Simulation summary

An added F atom (bonded to 2 Hf at 2.13 to 2.19 Å with an angle of 102°; 0.9 Å into the amorphous HfO2 from the interface) at an O vacancy with added 2 F (charge 0; 0.3 Å into the amorphous HfO2 from the interface) in a stack of amorphous HfO2 on an amorphous InGa3Zn2O8 substrate was studied in HSE06 ΔSCF (remark: atoms' shifts narrowly missed their lab check; one small model of the interface), where its core-level F 1s binding energy (on a scale that puts the mean O 1s line of the amorphous HfO2 at 531 eV, calibrated to one measured line of each element) equals 685.44 eV.

Within HSE06 ΔSCF, an added F atom (bonded to 2 Al at 1.89 to 1.91 Å with an angle of 135°; 0.7 Å into the amorphous Al2O3 from the interface) at an O vacancy with added F (charge +1; 0.7 Å into the amorphous Al2O3 from the interface) in a stack of amorphous Al2O3 on an amorphous InGaZnO4 substrate (remark: atoms' shifts narrowly missed their lab check; one small model of the interface; includes a wider rearrangement of the stack) is found to have a core-level F 1s binding energy (on a scale that puts the mean O 1s line of the amorphous Al2O3 at 531 eV, calibrated to one measured line of each element) of 685.95 eV.

Within PBEsol ΔSCF on HSE06 geometries, an added F atom (bonded to 1 Si at 1.60 Å; 0.3 Å into the amorphous Si4O5N2 from the interface) at a Si dangling bond (backed by three Si, a model of the Pb1 centre) with added F (charge 0; 0.4 Å into the Si from the interface) in a stack of Si4O5N2-covered Si(001) (remark: atoms' shifts narrowly missed their lab check; one small model of the interface) is found to have a Si-VBM-referenced F 1s binding energy Eb with single-line calibration to experiment of 685.23 eV.

An F atom (bonded to W; F-W 1.82 Å) of intact adsorbed WF6 on fluorinated monoclinic HfO2(-111) with a surface F density of 18.3 × 10¹⁴ cm⁻² (surface coverage 0.76 nm⁻²) was studied in r2SCAN ΔSCF on r2SCAN+rVV10 geometries (remark: its lab check passed, but had no case like this; the surface is metastable, as it has a lower form; a bond of the surface opens; less sure, as electrons probably drifted into a level that the hole pulls down), where its binding energy Eb of the fluorine 1s level with respect to the vacuum level of the surface without adsorbates (calibrated to one measured line) equals 693.83 eV.

Within RPBE ΔSCF on r2SCAN+rVV10 geometries, an F atom (bonded to C, and to Ti of the surface) of intact adsorbed octafluorocyclobutane on bare C54-TiSi2(001) (coverage 0.64 per nm²) (remark: its lab check passed, but had no case like this; the thin slab distorts; the surface is metastable, as it has a lower form; at best metastable, as a reacted form is lower) is found to have a F 1s core-level binding energy relative to EF (calibrated against one experimental peak) of 688.50 eV.

A surface F atom (bonded to Al; 0.1 Å below the adsorbate-free surface's top heavy atom; F-Al 1.68 Å) beside intact adsorbed HCl on AlN(0001), with three F for every four top Al atoms (coverage 1.00 per nm²) was studied in PBEsol ΔSCF on r2SCAN+rVV10 geometries (remark: its lab check passed, but had no case like this; the slab has an unscreened polarization field; the slab's own field lowers the top's lines by roughly 0.55 eV against the substrate's; at best metastable, as a reacted form is lower; a bond of the surface opens), where its binding energy Eb of the fluorine 1s level with respect to the vacuum level of the surface without adsorbates (calibrated to one measured line) equals 690.79 eV.

Within PBEsol ΔSCF on r2SCAN+rVV10 geometries, an F atom (bonded to C; F-C 1.37 Å) of intact adsorbed hexafluorobutadiene on pristine MgO (100) facet (surface coverage 0.71 nm⁻²) (remark: its lab check passed, but had no case like this; at best metastable, as a reacted form is lower) is found to have a binding energy Eb of the fluorine 1s level with respect to the vacuum level of the surface without adsorbates (calibrated to one measured line) of 690.92 eV.

Within HSE06 ΔSCF, an added F atom (bonded to 1 Al at 1.74 Å; 2.1 Å into the amorphous Al2O3 from the interface) at an As dangling bond (backed by two Ga and one In) with added F (charge 0; 0.3 Å into the amorphous Al2O3 from the interface) in a stack of In0.5Ga0.5As(110)–Al2O3 interface structure (remark: atoms' shifts narrowly missed their lab check; one small model of the interface; the alloy is an ordered stand-in; the passivant doesn't stay bonded at the defect; the defect has rebonded away from its first site) is found to have a F 1s line position on the binding-energy scale (In0.5Ga0.5As VBM at zero, calibrated to one measured line) of 684.76 eV.

An F atom (bonded to 2 Cu of the surface) of adsorbed atomic F on bare Cu(100) slab (surface coverage 0.99 nm⁻²) was studied in PBEsol ΔSCF on r2SCAN+rVV10 geometries (remark: its lab check passed, but had no case like this), where its F 1s core-level binding energy relative to EF (calibrated against one experimental peak) equals 682.89 eV.

Within HSE06 ΔSCF on r2SCAN+rVV10 geometries, an F atom (in F3S; bonded to S; F-S 1.60 Å) of reacted SF6 (split into F3S (on Ge), F (on Ge) and 2 × F (on Si)) on adsorbate-free (100) surface of Si0.5Ge0.5 with p(2×2)-ordered tilted dimers (surface coverage 0.82 nm⁻²) (remark: its lab check passed, but had no case like this; one random arrangement of the alloy; other products may be lower; less sure, as electrons probably drifted into a level that the hole pulls down) is found to have a binding energy Eb of the fluorine 1s level with respect to the vacuum level of the surface without adsorbates (calibrated to one measured line) of 691.03 eV.

An F atom (bonded to W; F-W 1.84 Å; one of 2 alike) of intact adsorbed WF6 on bare Al(111) slab (surface coverage 0.91 nm⁻²) was studied in PBEsol ΔSCF on r2SCAN+rVV10 geometries (remark: its lab check passed, but had no case like this; partly dissociated, with a bond stretched by over 18%; at best metastable, as a reacted form is lower), where its F 1s core-level binding energy relative to EF (calibrated against one experimental peak) equals 684.69 eV.